Relaxed structures from a DFT study of an O vacancy near the interface of HfO2/SiO2 on Si(110)

They can include metastable forms and reference structures, such as a clean host or a free molecule. Learned potentials proposed many of the starting structures, and made any amorphous part.

A periodic cell (H4Hf34O129Si122, charge +1, net moment 1 μB), relaxed in HSE06:
289
Lattice="10.8885 0 0 0 11.549 0 -0.6497 0.8591 35.8661" pbc="T T T"
Si 2.425 5.837 0.191
Si 8.047 5.982 0.314
Si 1.201 7.89 0.335
Si 6.745 7.959 0.287
Si 2.569 9.844 0.262
Si 6.793 3.945 0.384
Si 7.936 10.025 0.351
Si 6.529 0.366 0.531
Si 8.137 2.034 0.546
Si 2.616 2.121 0.504
Si 1.263 0.208 0.584
Si 1.139 3.925 0.565
Si 3.959 5.942 2.095
Si 5.337 7.887 2.204
Si 3.918 9.777 2.234
Si 5.381 4.046 2.304
Si 9.37 5.959 2.302
Si 10.753 7.897 2.301
Si 9.365 9.836 2.28
Si 5.207 0.185 2.401
Si 9.474 2.08 2.443
Si 3.961 2.159 2.415
Si 10.801 0.152 2.476
Si 10.729 4.037 2.472
Si 2.629 5.964 4.123
Si 6.674 0.162 4.23
Si 8.039 5.971 4.234
Si 1.224 7.867 4.221
Si 6.653 7.872 4.178
Si 2.602 9.769 4.212
Si 8.028 9.787 4.216
Si 1.286 0.163 4.328
Si 2.579 2.135 4.313
Si 8.016 2.097 4.271
Si 6.693 4.048 4.254
Si 1.246 4.067 4.329
Si 5.316 0.172 6.129
Si 3.962 5.953 6.095
Si 5.324 7.868 6.116
Si 3.971 9.786 6.139
Si 9.398 9.787 6.145
Si 10.756 0.172 6.178
Si 3.976 2.111 6.206
Si 9.402 2.108 6.185
Si 5.326 4.036 6.168
Si 10.759 4.042 6.236
Si 9.393 5.959 6.16
Si 10.77 7.866 6.157
Si 6.662 7.861 8.047
Si 1.263 11.729 8.049
Si 6.679 11.726 8.026
Si 2.617 2.106 8.138
Si 8.038 2.111 8.109
Si 6.668 4.024 8.107
Si 2.622 5.935 8.051
Si 8.033 5.945 8.073
Si 1.268 7.859 8.057
Si 2.605 9.793 8.071
Si 8.029 9.782 8.069
Si 1.255 4.024 8.151
Si 9.449 5.935 9.946
Si 9.459 9.771 9.948
Si -0.143 11.73 9.894
Si 5.293 11.723 9.906
Si 9.439 2.127 10.019
Si 3.942 5.909 10.018
Si -0.077 7.846 9.973
Si 5.28 7.86 9.956
Si 3.939 9.797 10.025
Si 3.928 2.107 10.117
Si -0.08 4.034 10.101
Si 5.321 4.006 10.054
Si 6.808 11.7 11.658
Si 8.076 5.947 11.816
Si 6.765 7.871 11.759
Si 1.173 11.727 11.782
Si 8.086 2.083 11.945
Si 6.751 4.024 11.941
Si 1.281 7.816 11.901
Si 8.137 9.779 11.874
Si 2.634 5.896 12.011
Si 2.525 9.807 11.952
Si 2.483 2.113 12.058
Si 1.119 4.026 12.177
Si 5.344 11.773 13.391
Si 5.44 7.99 13.646
Si 4.097 9.853 13.696
Si -0.119 11.724 13.698
Si 4.082 2.097 13.784
Si 5.374 4.03 13.849
Si 4.155 6.026 13.816
Si 9.278 5.989 13.8
Si -0.088 7.776 13.781
Si 9.505 9.713 13.83
Si 9.218 1.916 14.035
Si 10.458 3.997 14.125
H 6.193 11.887 14.574
O 1.216 0.361 14.706
H 8.304 6.185 14.911
O 6.348 8.411 14.95
O 0.813 7.761 15.187
O 8.179 1.516 15.313
O 8.702 9.49 15.263
O 3.86 9.8 15.339
O 6.012 3.671 15.388
O 4.031 1.981 15.498
O 0.246 4.21 15.646
Si 7.25 9.287 15.942
O 0.402 10.133 16.345
O 6.791 10.839 16.256
Si 1.217 11.525 16.26
Si 5.127 2.769 16.406
Si 7.559 0.68 16.544
Si 0.903 8.607 16.544
Si 3.422 9.907 16.866
O 2.639 11.321 16.979
O 0.446 1.109 17.052
O 2.412 8.654 17.124
Si -0.159 4.507 17.17
O 6.271 1.667 17.295
O 9.373 5.39 17.328
O 7.197 8.498 17.329
O 4.44 3.549 17.6
O 8.641 0.427 17.684
O -0.081 8.04 17.663
O 10.389 3.18 18.016
O 1.029 5.275 17.96
O 4.493 9.904 18.083
Si 0.429 1.939 18.411
O 7.02 5.901 18.61
Si 8.609 5.765 18.68
O 1.889 2.333 19.006
Si 6.382 1.855 19.115
O 8.95 7.335 19.147
Hf 6.814 7.947 19.155
Si 10.437 8.034 19.21
O 7.202 3.193 19.256
Hf 3.577 3.728 19.39
Hf 9.044 11.185 19.464
Si 1.211 5.589 19.563
O 4.737 7.903 19.647
Si 4.174 9.472 19.638
O -0.159 1.04 19.653
O 7.119 0.604 19.826
O 4.915 2.019 19.794
O 2.801 5.604 19.763
O 7.666 9.661 19.813
O 10.312 9.484 19.918
O 8.946 4.968 20.048
O 0.56 7.029 19.958
O 2.69 9.806 20.12
O 0.546 4.422 20.447
O 4.966 4.789 20.519
Hf 6.95 4.579 20.702
O 5.18 10.111 20.726
O 6.669 6.728 20.986
Hf 1.572 1.456 21.082
O 2.967 2.956 21.143
Hf 4.463 6.666 21.434
O 8.938 11.352 21.461
Hf 6.851 10.759 21.57
O 3.134 12.037 21.814
Hf 10.064 4.68 21.902
Hf 4.557 2.116 22.024
O 6.37 3.063 22.021
O 3.063 7.987 22.018
O 0.668 11.211 21.967
O 9.516 7.483 22.074
Hf 2.461 10.004 22.143
Hf 9.96 9.465 22.19
O 8.042 5.052 22.485
O 7.74 9.219 22.518
O 5.631 12.01 22.619
O 9.422 2.908 22.68
O 0.987 2.169 22.822
O 3.359 5.597 22.785
Hf 7.71 7.14 22.796
O 0.909 8.8 22.92
O 0.477 5.571 22.971
O 5.585 7.411 23.089
Hf 10.106 0.913 23.254
Hf 1.743 6.991 23.449
O 3.721 2.921 23.726
Hf 7.542 2.933 23.741
O 3.763 10.024 23.76
O 9.714 10.512 23.837
O 8.215 1.028 23.897
O 5.95 4.701 24.432
Hf 3.983 4.877 24.541
Hf 4.861 8.496 24.629
O 6.274 10.121 24.619
Hf 4.956 11.674 24.589
O 8.309 6.746 24.732
O 6.012 1.89 24.778
Hf 1.892 2.309 24.754
O 3.313 7.119 24.814
O 0.179 1.151 25.007
O 3.122 0.789 25.258
O 2.063 4.293 25.271
O 0.671 6.81 25.346
Hf 8.259 10.534 25.432
O 7.922 3.537 25.633
Hf 7.127 5.458 26.008
O 5.834 7.09 25.991
O 9.698 9.219 25.967
Hf 9.785 7.34 26.106
O 8.887 12.02 26.477
O 4.494 9.24 26.595
O 5.26 11.817 26.635
Hf 6.414 2.358 26.735
O 3.868 5.428 26.654
Hf 1.727 5.686 26.819
O 1.584 2.054 26.886
O 7.348 9.835 27.08
Hf -0.106 12.071 27.063
O 4.39 2.573 27.205
O 8.57 6.145 27.307
Hf 3.239 0.81 27.42
O 6.202 4.292 27.392
O 1.724 10.844 27.383
Hf 4.441 7.344 27.472
O 0.128 4.674 27.577
O 2.432 7.553 27.605
Hf 5.703 10.208 27.927
O -0.13 7.418 27.958
Hf 1.107 9.047 28.279
Hf 4.384 4.193 28.438
O 6.831 1.677 28.506
O -0.431 1.761 28.488
O 2.445 4.558 28.472
O -0.509 10.452 28.49
Hf 1.022 3.054 28.719
O 5.332 8.508 28.939
Hf 9.75 5.684 28.98
O 4.884 6.07 29.036
O 4.282 11.444 29.007
O 2.627 1.838 29.261
O 8.045 11.322 29.641
O 8.243 4.634 29.733
Si 9.502 10.66 29.851
Si 7.312 1.181 29.954
O 0.182 4.365 30.133
O 1.729 8.954 30.08
O 4.665 3.304 30.333
O 9.188 9.209 30.382
Hf 4.102 1.145 30.595
O 8.332 2.208 30.639
O 9.716 6.775 30.623
Hf 5.346 7.227 30.652
O 6.026 0.918 30.884
O -0.473 11.503 30.872
Si 8.166 3.757 31.079
O 7.207 7.568 31.053
Si 8.768 7.919 31.226
O 3.98 8.406 31.38
Si 2.388 8.49 31.503
O 0.421 2.33 31.614
Si 0.048 3.912 31.704
Si 5.185 4.053 31.732
O 4.823 5.599 31.714
O 6.782 3.916 31.883
O 1.796 7.044 31.922
Si -0.213 0.914 32.128
O 9.387 4.101 32.11
O 3.311 11.772 32.127
O 1.111 4.658 32.659
O 1.985 9.524 32.661
O 4.435 3.115 32.841
O 8.992 8.308 32.778
O 9.306 1.127 32.949
Si 2.29 11.032 33.14
O 0.885 11.814 33.096
Si 1.3 6.19 33.19
O -0.168 6.607 33.682
Si 9.594 7.661 34.106
Si 8.996 1.145 34.527
Si 4.388 3.058 34.472
O 2.288 6.397 34.478
O 2.752 10.932 34.701
O 8.444 6.869 34.914
O 8.207 11.325 34.912
O 5.079 1.688 35.007
O 8.187 2.486 34.956
O 2.853 3.06 34.972
O 5.152 4.402 34.979
O -0.608 8.811 35.015
H 5.193 8.784 34.963
O -0.474 1.228 35.253
H -0.459 4.607 35.297

A periodic cell (H8Hf68O259Si244, charge +2), relaxed in HSE06:
579
Lattice="10.8885 11.549 0 -10.8885 11.549 0 -0.6497 0.8591 35.8661" pbc="T T T"
Si 2.405 5.848 0.187
Si 2.402 17.4 0.185
Si -2.86 5.995 0.302
Si 1.185 7.904 0.332
Si -4.167 7.97 0.278
Si 6.718 7.974 0.275
Si -8.342 9.854 0.254
Si 2.552 9.858 0.26
Si -2.98 10.034 0.345
Si -2.867 17.546 0.298
Si 1.176 19.453 0.33
Si 7.91 10.036 0.351
Si -4.118 15.507 0.373
Si 6.773 15.507 0.371
Si -4.384 11.926 0.526
Si 6.509 11.928 0.539
Si -2.776 13.594 0.536
Si 8.116 13.595 0.539
Si -8.295 13.682 0.495
Si 2.596 13.681 0.483
Si 1.117 3.938 0.562
Si -9.646 11.768 0.577
Si 1.243 11.769 0.58
Si 1.117 15.486 0.552
Si 3.936 5.958 2.089
Si 3.934 17.508 2.092
Si -5.575 7.901 2.196
Si 5.31 7.905 2.192
Si -6.996 9.789 2.228
Si 3.895 9.796 2.236
Si -1.539 5.975 2.293
Si -0.157 7.913 2.295
Si -1.548 9.85 2.273
Si -5.533 15.611 2.292
Si 5.358 15.613 2.288
Si -1.547 17.524 2.288
Si -0.163 19.461 2.295
Si -1.55 21.4 2.281
Si -1.439 2.093 2.44
Si -5.709 11.748 2.395
Si 5.187 11.751 2.415
Si -1.439 13.643 2.432
Si -6.952 13.722 2.407
Si 3.939 13.723 2.391
Si -0.111 0.166 2.47
Si -0.185 4.051 2.468
Si -0.113 11.716 2.472
Si -0.187 15.603 2.456
Si 2.599 5.982 4.112
Si 2.601 17.533 4.121
Si -2.872 5.99 4.223
Si -4.26 7.887 4.17
Si 1.2 7.888 4.216
Si 6.624 7.894 4.165
Si -8.313 9.783 4.205
Si -2.888 9.804 4.208
Si 2.574 9.794 4.21
Si 8.002 9.807 4.22
Si -4.243 11.727 4.221
Si -4.223 15.613 4.241
Si 6.668 15.617 4.237
Si -2.882 17.54 4.219
Si 1.194 19.433 4.216
Si 1.219 4.082 4.324
Si -9.629 11.726 4.323
Si 1.255 11.733 4.327
Si 6.648 11.731 4.253
Si -8.337 13.699 4.303
Si -2.901 13.662 4.259
Si 2.55 13.704 4.279
Si 7.99 13.664 4.271
Si 1.217 15.637 4.31
Si -1.516 5.979 6.149
Si 3.934 5.972 6.078
Si -5.59 7.881 6.108
Si -0.146 7.891 6.148
Si 5.282 7.896 6.093
Si -6.944 9.797 6.131
Si -1.523 9.807 6.138
Si 3.939 9.821 6.139
Si -5.603 11.734 6.118
Si 5.297 15.609 6.144
Si -1.529 17.53 6.143
Si 3.927 17.525 6.099
Si -1.515 2.122 6.188
Si -0.158 4.056 6.231
Si -0.166 11.74 6.179
Si 5.291 11.749 6.159
Si 10.731 11.738 6.175
Si -6.944 13.672 6.197
Si -1.515 13.677 6.172
Si 3.944 13.683 6.164
Si -5.597 15.6 6.151
Si -0.161 15.615 6.214
Si -0.149 19.434 6.153
Si -1.518 21.357 6.151
Si 2.569 5.96 8.017
Si -4.254 7.876 8.039
Si 1.244 7.901 8.045
Si 6.624 7.899 8.012
Si -9.651 11.733 8.045
Si -4.24 11.74 8.011
Si -2.908 17.527 8.045
Si 1.22 4.035 8.15
Si -2.87 5.969 8.061
Si -8.306 9.806 8.064
Si -2.891 9.795 8.062
Si 2.576 9.835 8.073
Si 7.992 9.818 8.073
Si 1.213 11.758 8.062
Si 6.643 11.755 8.078
Si -8.303 13.667 8.132
Si -2.882 13.673 8.094
Si 2.579 13.679 8.076
Si 8.016 13.679 8.12
Si -4.248 15.59 8.081
Si 1.222 15.601 8.124
Si 6.651 15.597 8.07
Si 2.59 17.513 8.067
Si 1.222 19.438 8.064
Si -1.437 5.975 9.929
Si 5.233 7.907 9.913
Si -5.618 11.73 9.895
Si -0.191 11.737 9.926
Si -1.49 17.525 9.904
Si -0.159 23.288 9.897
Si -1.468 2.117 10.033
Si 3.923 5.944 9.951
Si -5.626 7.879 9.952
Si -0.086 7.886 9.965
Si -6.975 9.808 10.019
Si -1.48 9.783 9.956
Si 3.899 9.845 10.039
Si 5.271 11.759 9.988
Si -1.495 13.704 10.01
Si 3.895 13.687 10.023
Si -5.62 15.577 10.011
Si -0.146 15.625 10.045
Si 5.313 15.572 10.004
Si 3.926 17.477 10.033
Si -0.151 19.45 9.972
Si -1.515 21.372 9.986
Si -0.114 4.047 10.104
Si -6.989 13.661 10.109
Si -4.102 11.701 11.644
Si 6.755 7.886 11.67
Si -2.806 5.987 11.788
Si -4.174 7.879 11.781
Si -9.742 11.729 11.796
Si 1.125 11.747 11.824
Si 6.86 15.559 11.797
Si -2.83 17.524 11.797
Si 2.579 5.914 11.936
Si 1.259 7.862 11.913
Si -2.765 9.774 11.914
Si 8.047 9.852 11.948
Si 6.659 11.775 11.871
Si -2.886 13.67 11.918
Si 2.377 13.724 11.851
Si -4.2 15.632 11.889
Si 1.241 19.399 11.864
Si -8.376 9.823 11.951
Si 2.523 9.841 11.996
Si 8.117 13.6 11.992
Si 2.561 17.487 11.99
Si -8.432 13.671 12.05
Si 1.034 15.624 12.096
Si 1.088 4.024 12.18
Si -5.562 11.792 13.375
Si 4.316 6.075 13.504
Si 5.389 15.64 13.528
Si 5.493 8.093 13.601
Si 5.152 12.002 13.637
Si 3.833 13.905 13.599
Si -5.495 7.992 13.683
Si -6.802 9.876 13.702
Si -0.206 11.835 13.729
Si -0.121 23.252 13.732
Si -1.639 5.977 13.795
Si -0.091 7.739 13.814
Si 4.115 9.929 13.756
Si -6.846 13.641 13.793
Si 4.091 17.541 13.806
Si -1.627 17.571 13.781
Si -0.082 19.339 13.762
Si -1.352 9.735 13.877
Si -5.543 15.566 13.858
Si -1.392 21.24 13.851
Si -1.781 13.533 14.002
Si -1.658 1.893 14.122
Si -0.467 15.574 14.068
Si -0.442 3.993 14.153
H -4.713 11.915 14.555
O -9.662 11.817 14.727
H -2.62 6.183 14.896
O 6.462 8.332 14.878
O -4.531 8.432 14.941
O 0.953 12.286 14.864
H 5.854 12.271 14.892
H -2.596 17.749 14.898
O 3.298 14.346 15.122
O 0.837 7.559 15.207
O 5.652 15.496 15.193
O 0.82 19.35 15.162
O -2.176 9.514 15.293
O -6.997 9.876 15.347
O -2.773 13.12 15.309
O 3.537 17.028 15.299
O -2.091 20.885 15.31
O 3.952 9.534 15.36
O 8.255 13.027 15.408
O -4.932 15.268 15.398
O -6.882 13.551 15.498
O 0.275 4.228 15.647
O 0.247 15.829 15.551
Si 4.131 15.58 15.844
Si 7.305 9.232 15.927
Si -3.643 9.31 15.949
O 0.635 10.024 15.88
O 6.862 10.787 16.079
O -4.111 10.866 16.231
Si 1.232 11.484 16.218
Si -9.676 11.5 16.302
Si -5.8 14.339 16.427
O 0.404 21.659 16.449
Si 0.961 8.558 16.464
Si -3.369 12.264 16.545
Si 7.628 12.124 16.628
Si 0.939 20.132 16.559
O 2.764 11.336 16.684
Si 3.459 9.879 16.845
Si -7.442 9.921 16.878
O -8.25 11.318 17.022
O -10.413 12.701 17.023
Si -0.135 15.943 17.106
O 2.468 20.19 17.082
Si -0.103 4.531 17.181
O 2.411 8.664 17.17
O -1.438 5.439 17.343
O -3.702 8.525 17.332
O 7.143 8.478 17.324
O -4.665 13.241 17.289
O -1.534 16.744 17.342
O 4.069 15.45 17.426
O 0.453 12.053 17.487
O 6.549 12.947 17.534
O -0.129 8.275 17.596
O 8.795 11.619 17.629
O -6.494 15.129 17.605
O -2.303 12.03 17.695
O -0.359 14.47 17.707
O 0.038 19.473 17.693
O 1.108 5.309 17.931
O -0.447 3.209 18.035
O 0.993 16.686 17.984
O -6.371 9.908 18.092
O 4.484 9.951 18.085
Si 0.453 1.939 18.41
Si 0.475 13.335 18.459
O -3.81 5.925 18.599
O -3.862 17.411 18.615
Si -2.223 5.804 18.689
Si -2.274 17.237 18.669
O 1.935 13.767 19.006
O -8.98 13.875 19.018
O -1.891 7.385 19.126
Si 6.537 13.339 19.118
Si -4.521 13.414 19.128
O -1.908 18.819 19.074
Hf -4.046 7.958 19.165
Si -0.432 8.138 19.158
O -3.687 14.742 19.249
Hf -4.038 19.466 19.168
Si -0.402 19.469 19.226
O 7.321 14.711 19.336
Hf 3.679 15.241 19.34
Hf -7.328 15.3 19.421
Si 1.266 5.683 19.531
Hf 9.13 11.082 19.481
Hf -1.841 11.252 19.484
O -0.126 1.014 19.637
O -6.129 7.879 19.633
Si -6.697 9.444 19.638
Si 1.192 16.967 19.587
O 4.783 7.954 19.668
Si 4.229 9.53 19.654
O 2.855 5.678 19.763
O 0.633 7.147 19.84
O -3.207 9.689 19.811
O -3.796 12.162 19.839
O -0.239 12.727 19.807
O -5.988 13.589 19.791
O 5.034 13.59 19.764
O 2.771 17.028 19.799
O -0.566 9.559 19.919
O 7.723 9.592 19.863
O -0.51 20.914 19.946
O 7.3 12.153 19.968
O 0.519 18.398 20.001
O -1.89 5.018 20.06
O -8.185 9.776 20.108
O 2.744 9.844 20.148
O -1.935 16.484 20.063
O 0.599 4.533 20.424
O 0.512 15.784 20.455
O -5.922 16.327 20.549
O 5.029 16.362 20.451
Hf -3.886 4.562 20.698
O -5.705 10.071 20.747
O 5.256 10.186 20.704
Hf -3.936 16.119 20.718
O -4.172 6.741 20.984
O -4.207 18.26 20.992
Hf -9.281 12.957 21.073
Hf 1.575 13.076 21.12
O 3.011 14.511 21.127
O -7.924 14.5 21.158
Hf 4.457 6.679 21.427
Hf 4.52 18.198 21.436
O 9.056 11.249 21.51
O -1.969 11.368 21.482
Hf -4.032 10.745 21.578
Hf 6.925 10.777 21.608
O -7.707 12.017 21.799
O 3.132 12.063 21.847
Hf -0.783 4.657 21.895
Hf -0.822 16.22 21.916
O 3.067 8.001 22.025
O -10.156 11.174 21.966
O 0.671 11.241 21.995
Hf -6.321 13.662 22.029
Hf 4.586 13.655 22
O -4.503 14.589 22.021
O 3.104 19.506 22.007
O -1.334 7.511 22.06
Hf -8.387 9.974 22.137
O 6.38 14.643 22.054
O -1.365 18.967 22.09
Hf -0.916 9.492 22.19
Hf 2.463 10.035 22.155
Hf -0.894 20.953 22.228
O -2.786 5.052 22.486
O -3.129 9.217 22.521
O -2.855 16.577 22.499
O -5.242 12.006 22.626
O 5.655 12.01 22.626
O -3.098 20.75 22.584
O -1.441 2.88 22.668
O -1.461 14.461 22.719
O 1.004 2.14 22.799
O 3.357 5.608 22.783
Hf -3.128 7.137 22.788
O 3.426 17.119 22.784
Hf -3.179 18.671 22.812
O 0.917 8.82 22.927
O 0.998 13.756 22.875
O 0.539 17.088 22.934
O 0.956 20.308 22.925
O 0.481 5.577 22.983
O -5.259 7.394 23.093
O 5.587 7.415 23.086
Hf 10.131 12.415 23.228
Hf -0.767 12.474 23.279
Hf 1.793 18.506 23.44
Hf 1.746 7.007 23.452
O 3.759 14.443 23.734
O -7.163 14.475 23.723
Hf 7.577 14.453 23.737
O -7.096 10.003 23.761
O 3.771 10.03 23.764
O -1.168 10.518 23.849
O 8.22 12.52 23.83
Hf -3.342 14.477 23.755
O -2.657 12.577 23.94
O -1.094 22.028 23.878
O -4.938 16.245 24.439
O 5.988 16.237 24.44
Hf -6.906 16.428 24.535
Hf 4.024 16.396 24.542
Hf -5.988 8.478 24.628
Hf 4.861 8.501 24.625
O -4.591 10.119 24.624
O 6.276 10.118 24.621
Hf -5.922 11.659 24.588
Hf 4.968 11.681 24.587
O -2.551 6.751 24.736
Hf -8.991 13.853 24.743
O -2.568 18.255 24.739
O 3.315 7.122 24.819
O -4.879 13.433 24.785
O 6.06 13.42 24.794
Hf 1.917 13.853 24.768
O 3.352 18.651 24.813
O -10.702 12.704 24.995
O 0.2 12.69 25.029
O -7.759 12.334 25.247
O 2.066 4.29 25.269
O 3.138 12.326 25.274
O 2.097 15.835 25.275
O 0.697 18.33 25.336
O 0.678 6.821 25.354
Hf 8.272 10.5 25.411
Hf -2.611 10.552 25.441
O -2.93 3.52 25.629
O -2.971 15.078 25.648
Hf -3.728 5.447 26.001
O -5.022 7.081 25.997
O -1.169 9.238 25.987
Hf -3.764 16.999 26.019
O -5.047 18.637 25.99
O -1.204 20.717 25.976
Hf -1.093 7.357 26.116
Hf -1.084 18.845 26.101
O 8.894 12.001 26.444
O -1.987 12.028 26.505
O -6.372 9.229 26.592
O 4.501 9.237 26.595
O -5.63 11.809 26.636
O 5.271 11.81 26.64
O 3.872 5.425 26.652
Hf -4.475 13.898 26.741
Hf 6.446 13.899 26.741
O 3.897 16.968 26.659
Hf 1.731 5.686 26.814
Hf 1.755 17.228 26.817
O -9.299 13.598 26.877
O 1.605 13.603 26.901
Hf -10.991 12.068 27.042
O -3.528 9.841 27.087
O 7.361 9.833 27.076
Hf -0.09 12.071 27.078
O -6.499 14.114 27.209
O 4.414 14.117 27.204
O -2.303 6.149 27.314
O -2.307 17.673 27.314
O -9.161 10.835 27.367
O 1.741 10.841 27.397
Hf -7.648 12.351 27.411
Hf 3.259 12.353 27.427
O -4.684 15.83 27.405
O 6.235 15.833 27.39
Hf -6.424 7.337 27.468
Hf 4.445 7.343 27.467
O 0.131 4.673 27.574
O 2.438 7.551 27.609
O 0.151 16.218 27.579
O 2.453 19.098 27.6
Hf -5.176 10.206 27.927
Hf 5.718 10.204 27.922
O -0.121 7.418 27.972
O -0.111 18.949 27.957
Hf 1.119 9.048 28.285
Hf 1.115 20.587 28.267
Hf -6.507 15.739 28.435
Hf 4.41 15.738 28.431
O -0.435 1.758 28.466
O 2.443 4.556 28.469
O -0.495 10.455 28.502
O -4.063 13.199 28.509
O 6.842 13.214 28.515
O -0.409 13.31 28.508
O 2.47 16.106 28.479
O -0.5 22 28.48
Hf 1.021 3.049 28.702
Hf 1.046 14.602 28.721
O -5.548 8.507 28.943
O 5.336 8.505 28.939
Hf -1.129 5.683 28.98
O -6.612 11.437 29.006
O 4.302 11.44 29.018
Hf -1.123 17.221 28.981
O -6.004 17.617 29.034
O 4.91 17.614 29.036
O -8.268 13.381 29.257
O 2.646 13.384 29.271
O 8.052 11.312 29.65
O -2.638 4.631 29.734
O -2.841 11.31 29.661
O -2.635 16.174 29.732
Si -1.375 22.204 29.841
Si -1.38 10.654 29.857
Si -3.58 12.717 29.961
Si 7.323 12.722 29.964
O 0.186 4.348 30.133
O 1.742 8.96 30.087
O 0.193 15.905 30.14
O 1.732 20.502 30.072
O -6.226 14.847 30.33
O 4.683 14.848 30.33
O -1.686 9.195 30.372
O -1.678 20.748 30.368
O -1.164 6.762 30.636
Hf -5.536 7.225 30.65
Hf 5.351 7.227 30.644
Hf -6.794 12.689 30.586
Hf 4.115 12.691 30.6
O -2.562 13.748 30.641
O 8.344 13.754 30.642
O -1.166 18.313 30.625
O -0.471 11.492 30.888
O -4.87 12.459 30.89
O 6.04 12.465 30.901
O -0.469 23.052 30.868
O -3.675 19.116 31.039
Si -2.716 3.755 31.079
O -3.675 7.564 31.054
Si -2.723 15.298 31.077
Si -2.114 7.912 31.222
Si -2.114 19.464 31.213
O -6.909 8.396 31.38
O 3.989 8.403 31.391
Si 2.397 8.494 31.509
Si 2.387 20.036 31.495
O 0.422 2.325 31.639
O 0.424 13.875 31.635
Si 0.05 3.907 31.706
Si 0.047 15.456 31.71
Si -5.706 15.601 31.724
Si 5.194 15.6 31.728
O -6.062 17.148 31.709
O 4.83 17.145 31.715
O 1.795 7.051 31.927
O -4.109 15.459 31.879
O 6.79 15.461 31.887
O 1.786 18.595 31.919
O -1.498 4.1 32.114
O -7.594 11.78 32.126
O 3.308 11.781 32.136
Si -11.11 12.456 32.131
Si -0.215 12.458 32.138
O -1.504 15.642 32.111
O 1.107 4.664 32.661
O 1.995 9.526 32.671
O 1.1 16.211 32.67
O 1.986 21.069 32.656
O -1.895 8.316 32.773
O -6.465 14.671 32.837
O 4.437 14.661 32.836
O -1.901 19.864 32.765
O 9.29 12.665 32.947
O -1.592 12.674 32.95
Si -8.61 11.03 33.136
Si 2.289 11.037 33.146
O -10.024 11.797 33.108
O 0.877 11.809 33.115
Si 1.294 6.196 33.189
Si 1.288 17.746 33.188
O -0.171 6.615 33.692
O -0.178 18.167 33.688
Si -1.302 7.671 34.102
Si -1.31 19.22 34.097
O 2.279 6.403 34.482
Si -1.917 12.7 34.522
Si 8.974 12.7 34.52
Si -6.523 14.616 34.464
Si 4.369 14.614 34.463
O 2.274 17.96 34.479
O -8.148 10.933 34.7
O 2.749 10.94 34.711
O -2.458 6.882 34.909
O -2.71 11.334 34.907
O 8.185 11.334 34.916
O -2.729 14.042 34.947
O 8.161 14.04 34.949
O -2.467 18.432 34.903
H -5.721 8.794 34.955
O -0.624 8.824 35.015
H 5.167 8.804 34.951
O -5.834 13.247 35.005
O 5.049 13.247 35.022
O -8.058 14.62 34.966
O 2.828 14.621 34.95
O -5.76 15.961 34.975
O 5.131 15.96 34.972
O -0.633 20.372 35.013
O -0.5 1.245 35.253
H -0.485 4.619 35.298
O -0.507 12.786 35.263
H -0.48 16.166 35.285
